formula & symmetry & method & remark & top optical phonon [cm⁻¹] \\
\hline
In2Ga2P3Sb & Cm & SevenNet-l3i5 (machine-learned potential) & without LO-TO splitting & 323 \\